DFT results

Crystal; Space group; System; Theory; Result
α-Bi₂O₃; -; Co on the Bi site; the study of a defect in DD-RSH-CAM (with r²SCAN's lattice and size correction); "donor ionisation energy EC − ED calculated with DD-RSH-CAM 3.17 eV; defect acceptor ionization energy EA − EV from DD-RSH-CAM 1.33 eV; depth of the deepest CTL from the closest band edge (DD-RSH-CAM functional) 1.33 eV"
Zn₅Mn; P-62m, hexagonal; -; r²SCAN; cell volume per atom 14.2 Å3/atom